DFT results

a free-standing (001) film of 6 cation layers cut from monoclinic (P21/c) Hf0.5Zr0.5O2, Hf and Zr in alternate planes, with 1 × (O replaced by NH) on each face per 27 Å² cell; r2SCAN+rVV10 (remark: not checked against measurements; sensitive to the arrangement of H); mean bond distance from O to its 4 nearest-neighbor cations at the surface where the vacuum level is lower 2.23 Å; mean Bader (AIM) charge per O atom bonded to 4 cations at the face whose vacuum level lies lower -1.37 e
one Xe atom on free-standing monolayer h-BN with a triangular nine-atom hole (six B and three N) whose 9 rim atoms each carry one H; rev-vdW-DF2 on r2SCAN+rVV10 geometries (remark: r2SCAN+rVV10 missed its lab check on the few such cases measured); physisorption energy E_phys (negative if exothermic) -0.189 eV